Calculated properties

With r²SCAN, we obtain for Sc8Hf2Zr (#12) a V/N of 24.2 Å³/atom.

Calculations on BaTiNb2O8 (#12) with r²SCAN yield a ⟨V_Bader⟩(Ba) of 26.0 Å^3, a ⟨V_Bader⟩(Ti) of 6.8 Å^3, a ⟨V_Bader⟩(Nb) of 11.8 Å^3 and a ⟨V_Bader⟩(O) of 17.4 Å^3.